Computed values

orthorhombic ordered Sr₁.₅Ca₀.₅Ge (010) surface [Ibam, #72], top layer Sr, then Ge / DFT (r2SCAN) / Δz of surface Sr (positive away from the slab center) -0.15 angstrom
monoclinic copper germanium selenide (Cu₂GeSe₃) [Cc, #9], N at the Se position (NSe), lattice site 4a (0.38 0.08 0.13), growth environment most favourable for its incorporation / r2SCAN with HSE06 band edges (remark: further charges may be stable) / E_form at the VBM (q = -1) 2.52 eV
trigonal Ba₅Ta₄O₁₅ (011̄1) surface [P3̄m1, #164], top layer BaO₂, then O, from the bulk band edges / hybrid DFT (HSE06) / conduction band minimum below the vacuum level 2.1 eV
Ba2ZnTeO6 [R-3m] / DFT (r2SCAN) / minimum tellurium–oxygen bond distance d_min 1.93 angstrom / minimum zinc–oxygen bond distance d_min 2.01 angstrom / minimum barium–oxygen bond distance d_min 2.81 angstrom